Calculated properties

Q: What does transition-state theory on r²SCAN+rVV10 give for the reaction Ru(acac)2* + H2 → RuH(acac)* + Hacac on amorphous MoO3 with 4.1 OH per nm² (a model of molybdenum's native oxide), carrying the product of O-H* + Ru(acac)3 → O-Ru(acac)2* + Hacac (lateral cell area 1.46 nm², under 10 Pa of gas) (remark: not checked against measurements; one patch of a glass that a learned potential made; the precursor's own reaction is doubtful)?
A: The Arrhenius parameter E_a for the rate constant from the adsorbed state at 250 °C is 1.45 eV, the log10 of the frequency factor for reaction of the adsorbed molecule in s⁻¹ at 250 °C is 10.0, the common logarithm of the forward reaction rate coefficient (per second, from the adsorbed state) at 250 °C is -4.0, the log10 of the backward rate constant (s⁻¹) at 250 °C is 1.5, the Arrhenius-form activation energy for release of the gaseous product from the surface at 250 °C is 1.93 eV and the base-10 logarithm of the Arrhenius A factor for release of the gaseous product from the surface, in s⁻¹, at 250 °C is 18.6.

Q: What does transition-state theory on HSE06-D3(BJ)//r²SCAN+rVV10 give for the reaction Ru(dmpd)* + H2 → RuH* + Hdmpd on amorphous Ta2O5 with 4.7 OH/nm² after O-H* + Ru(dmpd)2 → O-Ru(dmpd)* + Hdmpd (lateral cell area 1.27 nm², under 10 Pa of gas) (remark: not checked against measurements; one patch of a glass that a learned potential made; the precursor's own reaction is doubtful; the reference surface relaxed to a lower form; the saddle covers only part of the step; the slab has a lower form)?
A: The Arrhenius parameter E_a for the rate constant from the adsorbed state at 250 °C is 0.26 eV, the common logarithm of the forward reaction rate coefficient (per second, from the adsorbed state) at 250 °C is 10.0, the log10 of the backward rate constant (s⁻¹) at 250 °C is 12.2 and the log10 of forward reaction events per site per second at 250 °C, disregarding the reverse reaction is 2.8.

Task: estimate the transition-state theory on optB88-vdW//r²SCAN+rVV10 result for the reaction O-H* + NiCp2 → O-Ni(C5H5)* + CpH (NiCp2 = bis(cyclopentadienyl)nickel) at a full inhibitor layer of (dimethylamino)trimethylsilane (bound by SiMe3(NMe2) + H* → SiC3H9* + C2H7N; 2.8 per nm²), less one molecule per cell, on amorphous SiO2 with 4.1 OH per nm² (1.45 nm² cell, gas at 10 Pa) (remark: not checked against measurements; one patch of a glass that a learned potential made; the slab has a lower form; with estimated vibrations).
Answer: Arrhenius parameter E_a for the rate constant from the adsorbed state at 250 °C 1.17 eV, common logarithm of the forward reaction rate coefficient (per second, from the adsorbed state) at 250 °C 0.5, log10 of the backward rate constant (s⁻¹) at 250 °C 2.5, Arrhenius-form activation energy for release of the gaseous product from the surface at 250 °C 1.09 eV, log10 of the desorption rate constant of the gaseous product in s⁻¹ at 250 °C 6.2 and log10 of the reactive uptake coefficient at 250 °C -8.1

Q: What does transition-state theory on optB88-vdW//r²SCAN+rVV10 give for the reaction Ru(acac)3 → C15H20O6Ru* + H* (by C-H scission; Ru(acac)3 = tris(acetylacetonato)ruthenium) at a full inhibitor layer of acetic acid (bound by AcOH → C2H3O2* + ½ H2; 7.6 per nm²) on clean Ru(0001) (lateral cell area 1.57 nm², under 10 Pa of gas) (remark: not checked against measurements; a higher saddle may lie on the way; the inhibitors move aside, over an unknown barrier; with estimated vibrations)?
A: The Arrhenius parameter E_a for the rate constant from the adsorbed state at 250 °C is 2.58 eV, the common logarithm of the forward reaction rate coefficient (per second, from the adsorbed state) at 250 °C is -15.8 and the log10 of the reactive uptake coefficient at 250 °C is -28.0.

Q: What does transition-state theory on r²SCAN+rVV10 give for the reaction [C6H5N]H* + TiBr4 → [C6H5N]TiBr3* + HBr at a full inhibitor layer of aniline (bound by aniline → C6H6N* + ½ H2; 4.5 per nm²), less one molecule per cell, on clean (100)-oriented TiN surface (lateral cell area 1.78 nm², under 10 Pa of gas) (remark: not checked against measurements; from a constrained structure, not a true saddle; the top may be a constrained point on the way into the layer; with estimated vibrations)?
A: The Arrhenius parameter E_a for the rate constant from the adsorbed state at 400 °C is 0.56 eV, the log10 of the frequency factor for reaction of the adsorbed molecule in s⁻¹ at 400 °C is 12.2, the common logarithm of the forward reaction rate coefficient (per second, from the adsorbed state) at 400 °C is 8.0 and the log10 of the reactive uptake coefficient at 400 °C is -4.9.

Q: What does transition-state theory on r²SCAN+rVV10 give for the reaction [C4H9S]* + Si(NCO)4 → NCO* + [C4H9S]Si(NCO)3 at a full inhibitor layer of butanethiol (bound by BuSH → C4H9S* + ½ H2; 6.1 per nm²) on bare Cu(111) (1.48 nm² cell, gas at 10 Pa) (remark: not checked against measurements; a surface atom is drawn up, over an unknown barrier; an inhibitor lifts off the surface, over an unknown barrier; from a constrained structure, not a true saddle; with estimated vibrations)?
A: The Arrhenius parameter E_a for the rate constant from the adsorbed state at 250 °C is 4.39 eV, the log10 of the frequency factor for reaction of the adsorbed molecule in s⁻¹ at 250 °C is 11.8, the common logarithm of the forward reaction rate coefficient (per second, from the adsorbed state) at 250 °C is -30.4 and the log10 of the reactive uptake coefficient at 250 °C is -45.4.

Q: What does transition-state theory on r²SCAN+rVV10 give for the reaction Hf(MeCp)2Me(OMe) → C14H19HfO* + H* (by C-H scission; Hf(MeCp)2Me(OMe) = methoxo(methyl)bis(methylcyclopentadienyl)hafnium) at a full inhibitor layer of butanethiol (bound by BuSH → C4H9S* + ½ H2; 6.1 per nm²) on clean W(110) (lateral cell area 1.48 nm², under 10 Pa of gas) (remark: not checked against measurements; from a constrained structure, not a true saddle; with estimated vibrations)?
A: The Arrhenius parameter E_a for the rate constant from the adsorbed state at 250 °C is 7.12 eV, the log10 of the frequency factor for reaction of the adsorbed molecule in s⁻¹ at 250 °C is 10.7, the common logarithm of the forward reaction rate coefficient (per second, from the adsorbed state) at 250 °C is -57.9 and the log10 of the reactive uptake coefficient at 250 °C is -72.3.

Task: estimate the transition-state theory on optB88-vdW//r²SCAN+rVV10 result for the reaction C4H10O3P* + H2 → BuPO3H2 + H* at a full inhibitor layer of butylphosphonic acid (bound by BuPO3H2 + H* → PC4H10O3* + H2; 5.1 per nm²) on 2×1-reconstructed Si(100) with both atoms of each dimer terminated by one H apiece (lateral cell area 1.18 nm², under 10 Pa of gas) (remark: r2SCAN+rVV10 missed its lab check on layers' densities and losses; an upper limit; from a constrained structure, not a true saddle; with estimated vibrations).
Answer: Arrhenius parameter E_a for the rate constant from the adsorbed state at 250 °C 2.67 eV, common logarithm of the forward reaction rate coefficient (per second, from the adsorbed state) at 250 °C -14.8 and log10 of the reactive uptake coefficient at 250 °C -26.8

Q: What does transition-state theory on HSE06-D3(BJ)//r²SCAN+rVV10 give for the reaction [C8H17O3P]H* + MoO2Cl2 → [C8H17O3P]MoO2Cl* + HCl at a full inhibitor layer of octylphosphonic acid (bound by OctPO3H2 → OctPO3H2*; 4.5 per nm²) on a-Al2O3 (7.2 OH/nm²) (lateral cell area 1.11 nm², under 10 Pa of gas) (remark: not checked against measurements; from a constrained structure, not a true saddle; one patch of a glass that a learned potential made; the constraint may raise the top; the products lie above the transition state; the reference layer relaxed to a lower form; the slab has a lower form; with estimated vibrations)?
A: The Arrhenius parameter E_a for the rate constant from the adsorbed state at 400 °C is 1.41 eV, the common logarithm of the forward reaction rate coefficient (per second, from the adsorbed state) at 400 °C is 1.8 and the log10 of the reactive uptake coefficient at 400 °C is -12.0.

Q: What does transition-state theory on optB88-vdW//r²SCAN+rVV10 give for the reaction [C4H9S]* + MoO2Cl2 → Cl* + [C4H9S]MoO2Cl at a full inhibitor layer of butanethiol (bound by BuSH + F* → C4H9S* + HF; 4.2 per nm²), less one molecule per cell, on a-HfO2 (F coverage: 6.7 nm⁻²) (lateral cell area 1.19 nm², under 10 Pa of gas) (remark: not checked against measurements; from a constrained structure, not a true saddle; one patch of a glass that a learned potential made; the slab has a lower form; the true top may be higher; with estimated vibrations)?
A: The Arrhenius parameter E_a for the rate constant from the adsorbed state at 400 °C is 0.73 eV, the common logarithm of the forward reaction rate coefficient (per second, from the adsorbed state) at 400 °C is 7.8 and the log10 of the reactive uptake coefficient at 400 °C is -2.8.

Task: estimate the transition-state theory on HSE06-D3(BJ)//r²SCAN+rVV10 result for the reaction Ru(C5H5)(CO)2* + H2 → RuH(C5H5)(CO)2* + H* (with that H on an atom that held the fragment) on a-TiO2 with 4.1 OH nm⁻², bearing O-Ru(C5H5)(CO)2* from O-H* + CpRu(CO)2Et → O-Ru(C5H5)(CO)2* + C2H6 (lateral cell area 1.46 nm², under 10 Pa of gas) (remark: not checked against measurements; one patch of a glass that a learned potential made).
Answer: Arrhenius parameter E_a for the rate constant from the adsorbed state at 250 °C 1.31 eV, common logarithm of the forward reaction rate coefficient (per second, from the adsorbed state) at 250 °C -0.9 and log10 of forward reaction events per site per second at 250 °C, disregarding the reverse reaction -8.6

Q: What does transition-state theory on r²SCAN+rVV10 give for the reaction [C6H6N]* + Ru(EtCp)2 → EtCp* + [C6H6N]Ru(EtCp) (Ru(EtCp)2 = bis(ethylcyclopentadienyl)ruthenium) at a full inhibitor layer of aniline (bound by aniline + OH* → C6H6N* + H2O; 3.3 per nm²) on (0001)-oriented hexagonal La2O3 with a hydroxyl-terminated surface carrying 10.0 OH sites per nm² (lateral cell area 1.20 nm², under 10 Pa of gas) (remark: not checked against measurements; from a constrained structure, not a true saddle; the slab has a lower form; the surface has many forms, and lower ones may exist; with estimated vibrations)?
A: The Arrhenius parameter E_a for the rate constant from the adsorbed state at 250 °C is 5.57 eV, the log10 of the frequency factor for reaction of the adsorbed molecule in s⁻¹ at 250 °C is 12.8, the common logarithm of the forward reaction rate coefficient (per second, from the adsorbed state) at 250 °C is -40.9 and the log10 of the reactive uptake coefficient at 250 °C is -52.7.

Q: What does transition-state theory on rev-vdW-DF2//r²SCAN+rVV10 give for the reaction C4H9S* + H2 → BuSH + H* at a full inhibitor layer of butanethiol (bound by BuSH + OH* → C4H9S* + H2O; 3.8 per nm²) on disordered RuO2 on Ru(0001) with an OH density of 3.8 nm⁻² (ruthenium native-oxide model) (lateral cell area 1.57 nm², under 10 Pa of gas) (remark: r2SCAN+rVV10 missed its lab check on layers' densities and losses; a structure isn't fully relaxed; its electronic state is in doubt; one patch of a glass that a learned potential made)?
A: The Arrhenius parameter E_a for the rate constant from the adsorbed state at 250 °C is 1.05 eV, the common logarithm of the forward reaction rate coefficient (per second, from the adsorbed state) at 250 °C is 3.2 and the log10 of the reactive uptake coefficient at 250 °C is -13.5.

Q: What does transition-state theory on optB88-vdW//r²SCAN+rVV10 give for the reaction O-H* + MoF6 → O-MoF5* + HF on hydroxylated rutile SnO2(110) (4.7 terminal and 4.7 bridging OH per nm²) (lateral cell area 1.29 nm², under 10 Pa of gas) (remark: r2SCAN+rVV10 missed its lab check on sticking probabilities; a lower path may exist; a proton moves first, over the path's highest saddle; includes a surface proton's move; other bonds change too; sensitive to the slab's thickness)?
A: The Arrhenius parameter E_a for the rate constant from the adsorbed state at 250 °C is 0.25 eV and the common logarithm of the forward reaction rate coefficient (per second, from the adsorbed state) at 250 °C is 11.1.

Task: estimate the transition-state theory on r²SCAN+rVV10 result for the reaction Ru(PhEt)(Et-chd) → Ru(Et-chd)* + PhEt* (Ru(PhEt)(Et-chd) = (1-ethyl-1,4-cyclohexadiene)(ethylbenzene)ruthenium) on clean Co(0001) (lateral cell area 1.47 nm², under 10 Pa of gas) (remark: this method missed its lab check on sticking probabilities; from a constrained structure, not a true saddle; the adsorbed molecule has a nearly broken bond; with estimated vibrations).
Answer: Arrhenius parameter E_a for the rate constant from the adsorbed state at 250 °C 0.29 eV, log10 of the frequency factor for reaction of the adsorbed molecule in s⁻¹ at 250 °C 14.7 and common logarithm of the forward reaction rate coefficient (per second, from the adsorbed state) at 250 °C 11.9

Task: estimate the transition-state theory on r²SCAN+rVV10 result for the reaction [C6H5N]H* + Ta(NtBu)(NMe2)3 → [C6H5N]Ta(NtBu)(NMe2)2* + HNMe2 (Ta(NtBu)(NMe2)3 = (tert-butylimido)tris(dimethylamido)tantalum) at a full inhibitor layer of aniline (bound by aniline → C6H6N* + ½ H2; 2.6 per nm²) on clean Mo(110) (lateral cell area 1.54 nm², under 10 Pa of gas) (remark: not checked against measurements; with estimated vibrations).
Answer: Arrhenius parameter E_a for the rate constant from the adsorbed state at 250 °C 1.29 eV, log10 of the frequency factor for reaction of the adsorbed molecule in s⁻¹ at 250 °C 9.7, common logarithm of the forward reaction rate coefficient (per second, from the adsorbed state) at 250 °C -2.7, log10 of the backward rate constant (s⁻¹) at 250 °C 4.7 and log10 of the reactive uptake coefficient at 250 °C -14.5

Q: What does transition-state theory on r²SCAN+rVV10 give for the reaction [C6H6N]* + MoO2Cl2 → Cl* + [C6H6N]MoO2Cl at a full inhibitor layer of aniline (bound by aniline + OH* → C6H6N* + H2O; 4.9 per nm²), less one molecule per cell, on hydroxylated wurtzite ZnO(0001), with 5.6 bridging OH per nm² (1.44 nm² cell, gas at 10 Pa) (remark: not checked against measurements; an unconfirmed saddle; the polar slab has an unscreened field; with estimated vibrations)?
A: The Arrhenius parameter E_a for the rate constant from the adsorbed state at 400 °C is 0.11 eV, the log10 of the frequency factor for reaction of the adsorbed molecule in s⁻¹ at 400 °C is 13.2, the common logarithm of the forward reaction rate coefficient (per second, from the adsorbed state) at 400 °C is 12.4, the log10 of the backward rate constant (s⁻¹) at 400 °C is 12.6 and the log10 of the reactive uptake coefficient at 400 °C is -2.0.

Q: What does transition-state theory on r²SCAN+rVV10 give for the reaction MoO2Cl2 → MoO2Cl* + Cl* at a full inhibitor layer of acetic acid (bound by AcOH → C2H3O2* + ½ H2; 7.2 per nm²), less one molecule per cell, on clean Pt(111) (lateral cell area 1.67 nm², under 10 Pa of gas) (remark: not checked against measurements; an inhibitor lifts off the surface, over an unknown barrier; from a constrained structure, not a true saddle; includes a rearrangement of the surface; the inhibitors move aside, over an unknown barrier; the top may be a constrained point on the way into the layer; with estimated vibrations)?
A: The Arrhenius parameter E_a for the rate constant from the adsorbed state at 400 °C is 0.28 eV, the log10 of the frequency factor for reaction of the adsorbed molecule in s⁻¹ at 400 °C is 12.6, the common logarithm of the forward reaction rate coefficient (per second, from the adsorbed state) at 400 °C is 10.5, the log10 of the backward rate constant (s⁻¹) at 400 °C is 10.1 and the log10 of forward reaction events per site per second at 400 °C, disregarding the reverse reaction is 2.7.

Task: estimate the transition-state theory on ωB97M-V//r²SCAN+rVV10 result for the reaction Ru(tmm)(CO)3 → Ru(tmm)(CO)2* + CO (Ru(tmm)(CO)3 = tricarbonyl(trimethylenemethane)ruthenium) at a full inhibitor layer of pinacolborane (bound by HBpin + H* → BC6H12O2* + H2; 1.7 per nm²), less one molecule per cell, on amorphous Si3N4 with 4.3 NH2 and 4.3 NH per nm² (1.16 nm² cell, gas at 10 Pa) (remark: not checked against measurements; an unconfirmed saddle; its edge-sharing tetrahedra may be unusually reactive; one patch of a glass that a learned potential made; the slab has a lower form; with estimated vibrations).
Answer: Arrhenius parameter E_a for the rate constant from the adsorbed state at 250 °C 1.70 eV, common logarithm of the forward reaction rate coefficient (per second, from the adsorbed state) at 250 °C -2.7, log10 of the backward rate constant (s⁻¹) at 250 °C 1.9 and log10 of the reactive uptake coefficient at 250 °C -12.8

Q: What does transition-state theory on rev-vdW-DF2//r²SCAN+rVV10 give for the reaction Ge-H* + GeCl4 → Ge-Cl* + GeHCl3 on Si0.5Ge0.5(100)-(2×1), with one H on each dimer atom (1.22 nm² cell, gas at 10 Pa) (remark: this method missed its lab check on sticking probabilities; a lower path may exist; one random arrangement of the alloy)?
A: The Arrhenius parameter E_a for the rate constant from the adsorbed state at 250 °C is 0.95 eV, the common logarithm of the forward reaction rate coefficient (per second, from the adsorbed state) at 250 °C is 3.2, the log10 of the backward rate constant (s⁻¹) at 250 °C is 0.3 and the log10 of the reactive uptake coefficient at 250 °C is -10.6.

Task: estimate the transition-state theory on optB88-vdW//r²SCAN+rVV10 result for the reaction MoO2Cl2 → MoOCl2* + O* at a full inhibitor layer of aniline (bound by aniline → C6H6N* + ½ H2; 3.9 per nm²) on bare TaN(100), cubic phase, distorted (lateral cell area 1.54 nm², under 10 Pa of gas) (remark: not checked against measurements; from a constrained structure, not a true saddle; its electronic state is in doubt; other bonds change too; the adsorbed precursor is ionized, so this holds only at about one per cell; the ideal slab's distortion is peculiar to this cell; with estimated vibrations).
Answer: Arrhenius parameter E_a for the rate constant from the adsorbed state at 400 °C 0.48 eV and common logarithm of the forward reaction rate coefficient (per second, from the adsorbed state) at 400 °C 6.3

Task: estimate the transition-state theory on optB88-vdW//r²SCAN+rVV10 result for the reaction MoH(C5H5)2* + H2 → MoH2(C5H5)* + CpH on Cu2O(100) with 5.6 bridging OH per nm² (a model of copper's native oxide), carrying the product of MoCp2H2 → MoH(C5H5)2* + H* (lateral cell area 1.43 nm², under 10 Pa of gas) (remark: not checked against measurements).
Answer: Arrhenius parameter E_a for the rate constant from the adsorbed state at 250 °C 1.99 eV, common logarithm of the forward reaction rate coefficient (per second, from the adsorbed state) at 250 °C -9.0, log10 of the backward rate constant (s⁻¹) at 250 °C 1.1, Arrhenius-form activation energy for release of the gaseous product from the surface at 250 °C 0.92 eV, log10 of the desorption rate constant of the gaseous product in s⁻¹ at 250 °C 9.3 and log10 of the reactive uptake coefficient at 250 °C -21.2

Task: estimate the transition-state theory on optB88-vdW//r²SCAN+rVV10 result for the reaction C4H9S* + H2 → BuSH + H* at a full inhibitor layer of butanethiol (bound by BuSH → C4H9S* + H*; 5.1 per nm²) on clean TiSi2(001) with the C54 structure (lateral cell area 1.57 nm², under 10 Pa of gas) (remark: r2SCAN+rVV10 missed its lab check on layers' densities and losses; a higher saddle may lie on the way; the slab has a lower form).
Answer: Arrhenius parameter E_a for the rate constant from the adsorbed state at 250 °C 0.76 eV, common logarithm of the forward reaction rate coefficient (per second, from the adsorbed state) at 250 °C 2.3, log10 of the backward rate constant (s⁻¹) at 250 °C 10.1 and log10 of the reactive uptake coefficient at 250 °C -16.4